{"compound": "Pca2_1 ZrO₂ (011) slab in vacuum (8 cation layers)", "system": "unpassivated film, in-plane lattice biaxially strained by +3%, c is the polar axis, surface names follow its pre-relaxation polarization", "method": "r2SCAN+rVV10", "remark": "not checked against measurements", "energy of the equally strained parent crystal relative to the unstrained bulk monoclinic (P21/c) phase [meV per cation]": 96.5}
{"compound": "single Mo adatom at a close-packed Mo(110) step with Ta occupying half of the edge sites in alternation", "method": "DFT-PBEsol", "remark": "the same calculation in r2SCAN+rVV10 missed its lab check on metal adatoms; the added element's arrangement is assumed", "adsorption energy of the adatom attached to the step from the lower terrace, free-atom reference (negative = bound) [eV]": -6.648}
{"compound": "Ru", "space_group": "P6₃/mmc", "system": "freestanding (0001) thin film (t = 0.21 nm), thickness 1 ML, temperature 300 K, current direction [1-100]", "method": "RPBE on rescaled r2SCAN geometries", "remark": "not checked against measurements", "ballistic conductance per unit width G/W [G₀/nm]": 8.83, "conductance per unit cross-section in the ballistic limit [×10¹⁵ S/m²]": 3.18, "ballistic conductance per unit area relative to bulk": 2.30, "relative conductivity σ/σ_bulk (constant-τ approximation, same τ for both)": 2.71, "relative contribution of the majority spin channel to the total ballistic conductance [%]": 38}
{"compound": "amorphous SiO₂ with 4.1 OH/nm²", "system": "full inhibitor layer of butyltrihydroxysilane (bound by Si(nBu)(OH)3 + H* → SiC4H11O2* + H2O), 1.45 nm² supercell, coverage of 2.8 molecules/nm²", "method": "r2SCAN+rVV10", "remark": "this method missed its lab check on layers' densities and losses; one patch of a glass that a learned potential made; the slab has a lower form", "mean ΔE_rxn per molecule [eV]": -0.83, "reaction energy for reinstating the most weakly bound molecule in the layer [eV]": -0.93}
{"compound": "scission of SiClN(CH₃)₂* into SiN(CH₃)₂* and Cl* on the (011) face of IrSi terminated by Si (axes b < a < c)", "method": "rev-vdW-DF2", "remark": "not checked against measurements", "reaction energy at infinite separation of the adsorbed species [eV]": 0.38}
{"compound": "silicon-doped Hf₀.₅Zr₀.₅O₂ in the polar Pca2_1 phase, Si on 9.38% of cation sites", "system": "at zero stress, single quasirandom Zr₁₅Hf₁₄Si₃O₆₄ supercell without domain walls, tensor axes: 1 long axis, 3 along P (P = 0 in fluorite)", "method": "DFT (LDA)", "remark": "not checked against measurements; uncertain, as one strain is very soft; functionals disagree widely", "piezoelectric modulus d33 [pm/V]": -3.4}
{"compound": "β-phase ZrF₄(100)", "system": "reaction Zr(OiPr)2* + 2 F* → Zr vacancy + ZrF2(OiPr)2(g) at a top Zr atom (originally bonded to 6 F), periodic surface cell, 1.54 nm² in area", "method": "rev-vdW-DF2//r2SCAN+rVV10", "remark": "not checked against measurements; a state may be metastable", "desorption energy of the volatile etch product [eV]": 3.28}
{"compound": "wurtzite GaN with 4.17% Sr and 4.17% Ti on the cation sublattice", "system": "fully relaxed Ga₄₄Sr₂Ti₂N₄₈ supercell, one special quasi-random structure", "method": "DFT-PBEsol", "remark": "not checked against measurements", "cell length a [Å]": 3.219, "lattice parameter c [Å]": 5.218}
{"compound": "(0001) face of 4H-SiC with each surface silicon capped by a single hydrogen atom", "system": "band of the umbrella of CH3 bonded to Si (3 modes per cell) at the reacting site after the step Si-H* + SiMe3(NMe2) → Si-SiMe3* + HNMe2, computational cell 1.0 nm² in area", "method": "rev-vdW-DF2", "remark": "not checked against measurements; the product may have lower forms", "infrared intensity per cell for polarization perpendicular to the surface [km/mol]": 6.0}
{"compound": "amorphous InGaZnO₄ with a low mass density of 5.24 g cm⁻³", "system": "Zn atom (bonded to 4 O; 3.16 Å from the defect) at an O vacancy holding one H (charge -1; as H on metal; the missing O was bonded to 1 In, 1 Ga and 1 Zn; nearest metals In at 1.5 Å, Ga at 1.7 Å, Zn at 1.9 Å, Zn at 3.4 Å and Zn at 3.4 Å)", "method": "HSE06 on r2SCAN geometries", "remark": "such values missed their lab check; a learned potential made the glass; metals trap two of the electrons, and in HSE06 such forms are almost never as stable as charge +1", "nuclear quadrupole coupling constant C_Q of ⁶⁷Zn [MHz]": -17.6}
{"compound": "a-In-Zn-O (cation ratio In:Zn = 1:3)", "system": "O atom (neighbours Zn at 1.98 Å (which has 4 O), Zn at 1.99 Å (4 O), Zn at 2.06 Å (3 O), In at 2.10 Å (5 O); 2.74 Å from the defect) at an O vacancy (charge 0; the missing O was bonded to 2 In and 2 Zn; nearest metals Zn at 1.6 Å, Zn at 1.8 Å, In at 1.9 Å, In at 2.8 Å and Zn at 2.9 Å)", "method": "DFT-r2SCAN", "remark": "not checked against measurements; a learned potential made the glass; with the core hole its sign may differ", "O 1s binding energy shift in the initial-state approximation, relative to the O mean in the pristine film [eV]": 0.31, "initial-state O 1s core-level binding energy shift relative to the same atom in the defect-free structure [eV]": 0.21}
{"compound": "gaseous BMe2Cl", "system": "name: chlorodimethylborane", "method": "B2GP-PLYP-D3(BJ)//ωB97X-D3(BJ)", "remark": "not checked against measurements; the ion is at best metastable", "AEA [eV]": -0.45, "anion VDE [eV]": 0.37}